crystal & symmetry & case & method & remark & result \\
\hline
monoclinic gallium(III) oxide & - & Be$_{\mathrm{Ga}}$–Ca$_{\mathrm{Ga}}$ complex, charge -1, spin 1/2, on the Ga site with 4 O at a mean 1.84 Å and the Ga site with 6 O at a mean 2.00 Å, about C1 symmetry, nucleus: Ca with 6 O at 2.15 to 2.35 Å, part of the defect, 2.33 Å from the atom with the most spin & hybrid DFT (HSE06) & - & ⁴³Ca nuclear quadrupole coupling constant -3.97 MHz; quadrupole asymmetry parameter 0.31; net spin within the atom's Voronoi cell -0.001 electrons; local s-channel spin population (PAW-sphere projection) -0.001 electrons; d-orbital spin population in the atom's PAW sphere -0.001 electrons \\
amorphous phase of AlN & - & reaction Al-N + CH3OH → Al-OCH3 + H-N of one molecule with one Al-N bond, single representative site, r(Al–N) = 1.92 Å, 4 N on the attacked Al, 4 Al on the leaving N, angles to the bond 102°/106°/124° & rev-vdW-DF2 on r2SCAN+rVV10 geometries & the same calculation in r2SCAN+rVV10 missed its lab check on reaction energies; a learned potential made the glass; other bonds change too; the search is unsure in glasses with a metal; the molecule falls apart with no barrier; the attacked bond doesn't fully break & energy of reaction from the separated gas molecule and glass, negative when energetically favored 4.93 eV \\
H-covered 4H-SiC(0001) with one adatom bound to each topmost Si & - & etch step (*C)Si(OH)3 + H2O(g) → *CH + Si(OH)4(g) (H2O breaking the last Si-C back bond; once the site has reacted with 2 H2O), simulation cell of 0.98 nm² & transition-state theory on rev-vdW-DF2//r2SCAN+rVV10 & r2SCAN+rVV10 missed its lab check on barriers; on the hexagonally stacked one of this polytype's two terraces & log10(r/s⁻¹) for barrier crossing per vacant site from the gas at 1 Torr and 25 °C -15.6; log10(r/s⁻¹) for barrier crossing per vacant site from the gas at 1 Torr and 250 °C -8.0; log10(r/s⁻¹) for barrier crossing per vacant site from the gas at 1 Torr and 600 °C -3.9; log10 k (k in s⁻¹, reaction from the adsorbed state, 25 °C) -13.1; log10 k (k in s⁻¹, reaction from the adsorbed state, 250 °C) -2.2; log10 k (k in s⁻¹, reaction from the adsorbed state, 600 °C) 3.6 \\
Au on Ni's site in amorphous Ni50Ta50 & - & mean over sites & DFT (r2SCAN) & not checked against measurements; a learned potential made the glass; only 2 sites gave a value & substitution energy relative to bulk Au and bulk Ni 0.80 eV \\
dissociation of SiH$_{2}$I$_{2}$* into SiHI$_{2}$* and H* on the Si-terminated TaSi$_{2}$(10$\bar{1}$2) surface precovered with 11.8 Si atoms/nm² & - & in-plane cell area 1.53 nm² & r2SCAN+rVV10//rev-vdW-DF2 & the same calculation in rev-vdW-DF2 missed its lab check on clean surfaces' barriers; it binds differently on the clean surface; the clean surface's value is doubtful & coverage-induced shift of the transition-state energy from its clean-surface value, both relative to the gas phase 0.89 eV \\
an extra Co atom in amorphous SrTiO3 & - & mean over cells' lowest sites & HSE06 on r2SCAN geometries & not checked against measurements; a learned potential made the glass & (3+/2+) CTL above the VBM 1.18 eV; (2+/+) CTL above the VBM 3.53 eV; (+/0) CTL above the VBM 4.30 eV \\
Ga at the Mo/β-Si$_{3}$N$_{4}$ coincidence phase boundary, (110) plane of Mo against (0001) plane of β-Si$_{3}$N$_{4}$ & - & solute on an Mo site 1.2 Å from the interface, one per 1.05 nm², 15:2 cell match, 19.5° rotation, Si$_{3}$N$_{4}$ strain 3.6% and 1.5% & DFT (r2SCAN) & not checked against measurements; an idealized interface, with no sites tried inside the Si3N4 & solute binding energy relative to a substitutional site in bulk Mo, negative if bound -0.55 eV \\
clean Si(001)-2×1 & - & band of the symmetric Si-H stretch of SiH2 bonded to Cl and Ge (one mode per cell) at the reacting site after the step SiH3Cl(g) → SiH2Cl* + H* (at neighbouring atoms of two dimers in one row (bare Si and bare Ge)), 2.4 nm² cell & rev-vdW-DF2 & the product may have lower forms & ν̃_harm 2134 cm⁻¹ \\
bare bixbyite In2O3(111) & - & reaction InCl3(PMe3)* + PMe3(g) → InCl3(PMe3)2* at a top In atom (originally bonded to 5 O), 1.78 nm² cell & HSE06-D3(BJ)//r2SCAN+rVV10 & not checked against measurements; a state may be metastable & reaction energy of the ligand's uptake -0.97 eV \\
α-cristobalite SiO$_{2}$(101) with 4.9 single Si-OH groups per nm² & - & reaction O-Ni(dmap)* + H2O → O-Ni(OH)* + Hdmap (co-reactant's ligand exchange; following O-H* + Ni(dmap)2 → O-Ni(dmap)* + Hdmap; the grafted Ni is bonded to one O of the surface; dmap = 1-dimethylamino-2-propoxo), A = 1.63 nm² per surface cell & r2SCAN+rVV10 & the reference surface isn't in its lowest form; the reference surface relaxed to a lower form & ZPE(TS) − ZPE(adsorbed state) -0.12 eV; ΔE$_{ZPE}$ of the TS with respect to the separated reactants 0.01 eV; ZPE shift of the initial-state adsorption energy (before reaction) 0.13 eV; ΔE$_{ZPE}$ of the overall reaction, from separated reactants to separated products 0.06 eV \\
pristine GaN(10$\bar{1}$0) & - & C atom (bonded to 3 H, and to Ga of the surface) of intact adsorbed AlMe3, at a coverage of 1.01/nm² & PBEsol ΔSCF on r2SCAN+rVV10 geometries & its lab check passed, but had no case like this; partly dissociated, with a bond stretched by over 18%; at best metastable, as a reacted form is lower & C 1s binding energy (referenced to the vacuum level of the adsorbate-free surface, calibrated to one measured line) 289.32 eV \\
α-Al2O3 & R-3c & Ga on Al's site next to La on Al's site, charge +2, spin 1, about C1 symmetry & DD-PBE0 on HSE06 geometries & - & N↑ − N↓ summed over all Al atoms -0.03 electrons; N↑ − N↓ summed over all Ga atoms -0.01 electrons; N↑ − N↓ summed over all La atoms 0.04 electrons; N↑ − N↓ summed over all O atoms 2.00 electrons \\
O vacancy near the interface of HfO2/SiO2 on Si(001) (model 2) & - & interface 3 (2nd SiO$_{2}$/HfO$_{2}$) + 3.1 Å into a-HfO$_{2}$, site with 3 bonded Hf & TASK & one site in one model; shallow levels aren't counted; a nearby site is lower; a lower state of another sort isn't counted; includes a wider rearrangement of the stack; a lower structure may be missing & charge state of lowest formation energy over the whole Si band gap 2 e \\
substrate-free HfO$_{2}$ film 6 cation layers thick, cut parallel to the (001) plane of the tetragonal P42/nmc crystal & - & hkl in the 3.6 × 3.6 × 5.2 Å cell setting, 4 H$_{2}$O/25 Å² adsorbed on each face & HSE06 on r2SCAN+rVV10 geometries & not checked against measurements; it may have no barrier to the lower form; only metastable & E$_{rel}$ w.r.t. monoclinic P21/c bulk and H$_{2}$O(g) at 0 K 31.5 meV per cation \\
ceria (CeO2) & - & Cu on Ce's site & r2SCAN with HSE06 band edges & this method missed its lab check on levels & ZPL (e⁻ capture at q = +2) 1.98 eV; relaxation energy for electron capture in charge state +2 0.61 eV; average phonon energy ⟨ħω⟩ for electron trapping at a defect of charge +2 59 meV; lower limit of the Huang-Rhys parameter for electron capture at q = +2 10.4; classical barrier for nonradiative electron capture in the +2 charge state 0.76 eV; photoluminescence linewidth at 300 K for recombination of a conduction-band electron with the defect in charge state +2 0.50 eV \\
gaseous SiMe2(OtBu) & - & name: (tert-butoxo)dimethylsilicon & binary-encounter-Bethe (BEB) theory on G0W0 levels//ωB97X-D3(BJ) & not checked against measurements & electron-impact total ionization cross section (TICS) at 50 eV 22.2 Å²; electron-impact total ionization cross section (TICS) at 70 eV 23.4 Å²; electron-impact total ionization cross section (TICS) at 100 eV 22.6 Å²; electron-impact total ionization cross section (TICS) at 200 eV 17.8 Å²; electron-impact total ionization cross section (TICS) at 500 eV 10.3 Å²; electron-impact total ionization cross section (TICS) at 1000 eV 6.24 Å² \\
isolated TiO$_{2}$(110) slab of 12 cation layers cleaved from bulk anatase (I41/amd) & - & with 1 adsorbed HF per face in a 25 Å² surface unit cell & r2SCAN+rVV10 & the same calculation in HSE06 missed its lab check; sensitive to the arrangement of H; the k-mesh can miss a band edge & ionisation energy I from bulk E$_{v}$ (mean of top and bottom faces) 9.21 eV \\
amorphous InGaZnO4 & - & Zn atom (bonded to 5 O; 3.92 Å from the defect) at an O vacancy with one H 2.7 Å away (charge -1; as H on metal; the missing O was bonded to 1 In and 3 Zn; the metals nearest to the vacant site are In at 1.4 Å, Zn at 2.2 Å, Zn at 2.4 Å, Zn at 3.0 Å and In at 3.2 Å) & LAK on r2SCAN geometries & such values missed their lab check; a learned potential made the glass; metals trap two of the electrons, and in HSE06 such forms are almost never as stable as charge +1; includes a lasting rearrangement of the glass & ⁶⁷Zn NQCC (C_Q) 26.5 MHz \\
CuAu-type GaInAs$_{2}$ & - & Ta$_{\mathrm{Ga}}$, In and Ga in alternate (001) planes (the real alloy is mostly random), charge +2, atom: In with 4 As at 2.61 to 2.70 Å, 4.2 Å from the defect & HSE06 ΔSCF on r2SCAN geometries & such values missed their lab check, which had only other elements; one k-point can split like atoms by about 0.3 eV & In 3d binding energy shift with respect to the pristine bulk 0.50 eV \\
a-InZnO (In:Zn = 5:1) & - & O atom (bonded to 4 In; 3.53 Å from the defect) at an O vacancy holding one H (charge +1; as H on metal; the missing O was bonded to 3 In; nearest metals In at 2.1 Å, In at 2.3 Å, In at 2.4 Å, Zn at 3.1 Å and In at 3.8 Å) & HSE06 on r2SCAN geometries & such values missed their lab check; a learned potential made the glass; the sign means little, as η is near 1 & ¹⁷O NMR quadrupolar coupling parameter C_Q -1.35 MHz \\
molybdenum & Im$\bar{3}$m & (100) cleavage through a layer of substitutional Zn on Mo sites, 2.52 Zn atoms/nm² (1 per 4 primitive surface cells), charge-neutral supercell, cleaved between atomic layers 1.58 Å apart & DFT (r2SCAN) & r2SCAN probably overstates the clean faces' magnetism & energy per unit area to pull the two half-crystals rigidly apart by 0.25 Å 0.393 J/m2; energy per unit area to pull the two half-crystals rigidly apart by 0.45 Å 1.056 J/m2; energy per unit area to pull the two half-crystals rigidly apart by 0.65 Å 1.828 J/m2; energy per unit area to pull the two half-crystals rigidly apart by 0.9 Å 2.779 J/m2; energy per unit area to pull the two half-crystals rigidly apart by 1.4 Å 4.305 J/m2; energy per unit area to pull the two half-crystals rigidly apart by 2.2 Å 5.664 J/m2 \\
Al(N(CH3)2)3 adsorbed on Al-terminated RuAl(100) precovered with 22.3 Ru per nm² & - & in-plane cell area 1.61 nm² & r2SCAN+rVV10//rev-vdW-DF2 & the same calculation in rev-vdW-DF2 missed its lab check on clean surfaces; the program warned about an electronic state; the search may have missed a lower arrangement of the layer & adsorbate binding energy (negative = attractive) -4.84 eV; change in E$_{ads}$ with respect to the pristine surface (positive = less strongly bound) -1.73 eV \\
a-InGaO (In:Ga = 1:1) & - & O atom (bonded to 2 In and 1 Ga at 1.82 to 2.10 Å), undefected host, quenched structure no. 6 & LAK on r2SCAN geometries & such values missed their lab check; a learned potential made the glass & ¹⁷O NMR quadrupolar coupling parameter C_Q 4.50 MHz \\
vanadium disilicide & P6$_{2}$22 & anti-site disordering, long-range order parameter S = 0.50 (S = 1 fully ordered, S = 0 fully random), ferromagnetic starting moments & r2SCAN on PBEsol geometries & the lattice partly rebuilt itself on relaxing; a cell changed shape, which a film might not allow; this functional tends to overestimate metals' moments & g(E$_{F}$), electronic density of states per atom at the Fermi level 0.48 states/(eV atom); energy per atom relative to the perfect crystal 0.365 eV per atom \\